Within PBE+D3(BJ), ZnSn3O4 (space group I4mm) (-2% [001] uniaxial strain) is found to have a lowest ω_opt(Γ) (< 0 if imaginary) of 76.93 1/cm, an average high-frequency dielectric constant of 7.712 and an isotropically averaged refractive index n(λ → ∞) of 2.777.
Zn3SeTe2 (space group P3m1) (+2% (0001) biaxial strain) was studied in LDA, where its harmonic mean of the directional hole effective masses equals 0.198 m_0.
lead zirconate titanate 50/50 (Pb2ZrTiO6) (space group Pmm2) was studied in SevenNet-l3i5+D3(BJ) (machine-learned potential), where its lowest ω_opt(Γ) (< 0 if imaginary) equals -48.13 1/cm.
Within LAK, dimagnesium plumbide (Mg2Pb) (space group P-3m1) (remark: doubtful) is found to have a mean carrier speed at the Fermi energy of 10.15 10⁵ m/s.
VCr2O6 (space group Cmmm) was studied in PET-OMat-S (machine-learned potential) (remark: without LO-TO splitting), where its highest-frequency Γ mode without LO–TO splitting equals 719 1/cm.
A sheet of Ti2N2FBr (+1.5% equibiaxial in-plane strain) was studied in GLLB-SC, where its calculated bandgap energy equals 1.63 eV.
Si2GeO6 (space group C2) (+0.8% (010) biaxial strain) was studied in MACE-MPA-0 (machine-learned potential) (remark: without LO-TO splitting), where its highest-frequency Γ mode without LO–TO splitting equals 1086 1/cm.
Within PBE+D3(BJ), ZrNBr (space group Pmmn) (on the lattice of ZrNI) is found to have a mean distance to the closest neighbouring atom of 2.360 Å and an avg. NN distance at the Br site (2 neighbors) of 2.794 Å.